Calculated properties

* the reaction Rh(acac)(cod)* → Rh(cyclo[CH2CH2CHCHCH2CHCHCH])(acac)* + H* on Rh(111) precovered with 5.1 O per nm², 1.57 nm² cell, acac: acetylacetonate, cod: 1,5-cyclooctadiene: harmonic transition-state theory on rev-vdW-DF2 (remark: this method missed its lab check on clean surfaces' barriers; any barrier to entering the layer is left out; may be too fast, as any rise to the separated fragments isn't counted) log10 of the reaction probability per collision from the gas (300 °C, if the layer doesn't block it) 0.0
* Ga-Zn-O in the amorphous phase (Ga:Zn at. ratio 1:2), O atom (bonded to 1 Ga and 3 Zn; 3.15 Å from the defect) at interstitial H (charge -1; as H on metal; nearest metals Zn at 1.6 Å, Zn at 2.0 Å, Zn at 2.4 Å, Ga at 2.5 Å and Ga at 2.9 Å): DFT-r2SCAN (remark: not checked against measurements; a learned potential made the glass; usually not the lowest form at this charge; includes a lasting rearrangement of the glass; without the cell's charged background, about 0.2 eV higher per unit of positive charge; with the core hole its sign may differ) initial-state O 1s binding-energy shift (relative to its element's mean in the defect-free film) 0.18 eV, initial-state O 1s binding-energy shift (relative to the same atom without the defect) 0.42 eV